Computed values

| Compound | Space group | Case | Functional | Remark | Spin density integrated over the atom's Voronoi cell [electrons] |
|---|---|---|---|---|---|
| 4H-SiC | P6_3mc | Be–Cl defect pair (Be_Si–Cl_C), 4H polytype, charge 0, spin 1/2, on the hexagonal site of C and the quasi-cubic site of Si, about C1 symmetry, nucleus: C with 4 Si at 1.83 to 1.90 Å, 1.83 Å from the atom with the most spin, the lower in isotropic coupling's size of 2 such | r2SCAN on HSE06 geometries | - | 0.029 |
| β-Si3N4 | P63/m | Ag on Si's site, charge +1, spin 2, about Cs symmetry, nucleus: Si with 4 N at 1.71 to 1.76 Å, 1.76 Å from the atom with the most spin, the higher in axial coupling's size of 2 such | r2SCAN on HSE06 geometries | the ground state is unsure | 0.004 |
| alpha-Al2O3 | R-3c | C on Al's site next to Si on Al's site, charge +1, spin 1/2, about C3 symmetry, nucleus: C with 3 O at 1.39 Å, part of the defect and with the most spin | r2SCAN on HSE06 geometries | - | 0.687 |
| ordered Hf0.5Zr0.5O2 | Pc | Al–Ti defect pair (Al_Hf–Ti_Hf), polar orthorhombic phase, Hf and Zr in alternate (001) planes, charge -2, spin 1/2, about C1 symmetry, nucleus: Hf with 7 O at 2.01 to 2.32 Å, 3.77 Å from the atom with the most spin | PBEsol on HSE06 geometries | - | 0.002 |
| alpha-Ge | - | substitutional Cr impurity, at the measured lattice, charge 0, spin 1, about Td symmetry, nucleus: Cr with 4 Ge at 2.47 to 2.48 Å, part of the defect and with the most spin | PBEsol on HSE06 geometries | may be spin-contaminated | 2.936 |
| wurtzite AlN | P6_3mc | Ti–Zr defect pair (Ti_Al–Zr_Al), charge +1, spin 1/2, about Cs symmetry, nucleus: Ti with 4 N at 1.94 to 2.07 Å, part of the defect and with the most spin | r2SCAN on HSE06 geometries | - | 0.746 |
| wurtzite GaN | P63mc | Cd on Ga's site next to Mn on Ga's site, charge 0, spin 3/2, about Cs symmetry, nucleus: Mn with 4 N at 1.79 to 1.94 Å, part of the defect and with the most spin | DD-PBE0 on HSE06 geometries | - | 2.972 |
| bixbyite In2O3 | Ia-3 | Hf on In's site next to interstitial F, charge +1, spin 1/2, on the In site with 6 O at a mean 2.19 Å, about C1 symmetry, nucleus: In with 6 O at 2.11 to 2.34 Å, 2.34 Å from the atom with the most spin | r2SCAN on HSE06 geometries | a lower, rearranged state exists | -0.003 |